Computed values

PBE+D2 predicts that hcp magnesium (space group P6_3/mmc) (+2.25% [11-20] uniaxial strain, lateral dimensions fixed) has an electronic density of states near the Fermi level (within about 0.2 eV) of 0.406 states/eV per atom and a uniaxial stress (tension positive) of 1.180 GPa.